DFT results

1. Ta4V9 [R-3m], (01-12) surface: DFT (r2SCAN) surface energy 2.61 J/m2